DFT results

Sn2GeS3Se3 (P3m1), neutral Ge_{Sn} center (site 2 of 2), 36-site supercell, all Δμ = 0 relative to the elemental phases by MS-PBEl (remark: doubtful: it includes the strain energy of another functional's geometry) -> defect formation energy 0.5 eV
GaAlNP (P-4m2), C substituting for N, 1 in 8 by MACE-MPA-0 (machine-learned potential) -> substitution energy 2.1 eV
Sr4In2N (I4_1/amd), P_{N} center, 1 in every 4 substituted by DFT (LDA) -> density of states within about 0.4 eV of the Fermi level 0.518 states/eV per atom
TaRh2Zn (I4/mmm), Ga_{Zn} center, 1 in every 8 substituted by DFT (PBEsol) -> density of states within about 0.4 eV of the Fermi level 0.338 states/eV per atom
CsLiTlBi (R3m), (11-20) slab, slab thickness = 9.8 Å by DFT (PBEsol) -> surface energy 0.3 J/m2
BaMg2Ag4 (I4/mmm) by DFT (r2SCAN) -> density of states within about 0.4 eV of the Fermi level 0.364 states/eV per atom
BaPd2Sn2 (P4/nmm), (100) surface, 9.5 Å film by hybrid DFT (HSE06) -> computed band gap 0.0 eV
KRbCoF6 (F-43m) by DFT (r2SCAN) -> energy of formation -2.5 eV/atom
Sr5As3 (P6_3/mcm), Si_{As} center, 1 in every 12 substituted by DFT (PBEsol) -> density of states within about 0.4 eV of the Fermi level 0.269 states/eV per atom
beryllium diphosphide (BeP2) (C2/c), In_{P} center (site 2 of 5), 1 in every 32 substituted by DFT (PBEsol) -> substitution energy 2.3 eV
HfTaSi (P4/nmm), (100) slab, slab thickness = 7.6 Å by DFT (r2SCAN) -> work function 4.2 eV
Hf3PTe3 (P2_1/m), I_{Te} center (4-fold site), 1 in every 12 substituted by DFT (PBEsol) -> substitution energy 0.1 eV
La2Rh4AuAs3 (P-4m2), neutral La_{Rh} center (site 2 of 3), 30-atom simulation cell by hybrid DFT (HSE06) (remark: doubtful: the average over energy may be far from the value at the Fermi level itself, and can even change the other way) -> density of states within about 0.4 eV of the Fermi level 0.359 states/eV per atom
ScHf3Ir12 (P4/mmm) by DFT (r2SCAN) -> density of states within about 0.4 eV of the Fermi level 0.793 states/eV per atom
Sr2AgZn4Ga3 (C222), Pb_{Ga} center (5-fold site), 1 in every 9 substituted by DFT (r2SCAN) -> density of states within about 0.4 eV of the Fermi level 0.389 states/eV per atom
Rh8Co (I4/mmm), (110) slab, slab thickness = 11.3 Å by DFT (r2SCAN) (remark: not the ground state) -> net moment 0.6 μB/atom
diarsenic trioxide (As2O3) (C2), Ge_{As} center, 1 in every 12 substituted by r2SCAN+D3(BJ) -> lattice constant a 8.453 Å, lattice constant b 4.522 Å, lattice constant c 5.176 Å, mean distance from the doped site to its 3 nearest neighbours 1.786 Å, change in volume per atom 0.621 %
CrPt6Au (P4/mmm), neutral Cr_{Pt} center (next to 4 Cr and 8 Pt), 32-atom simulation cell by DFT (r2SCAN) -> mean outward shift of the defect site's first shell of neighbours -0.024 Å, largest shift of a host atom 0.066 Å
Sn3PtS6Te2 (Cm) by hybrid DFT (HSE06) -> computed widest gap near the Fermi level 0.525 eV, computed gap between filled and empty levels 0.525 eV
La2SnO5 (Pbam) by DFT (r2SCAN) -> volume 14 Å³/atom
HfSnS4 (C2/m) by optB88-vdW -> computed widest gap near the Fermi level 0.211 eV, computed gap between filled and empty levels 0.211 eV
In3Ga3PSb5 (Cm), Pb_{In} center (next to 1 P and 3 Sb), 1 in every 9 substituted by hybrid DFT (HSE06) -> computed gap between filled and empty levels 0.000 eV
K2HgGeSe4 (I-42m), (100) surface, 4.0 Å film by hybrid DFT (HSE06) -> computed smallest direct gap 3.028 eV
Mn3Co4Pt (P-4m2), Ir substituting for Co (site 2 of 3), 1 in 16 by DFT (r2SCAN) (remark: doubtful) -> largest spin moment on one atom 3.964 μB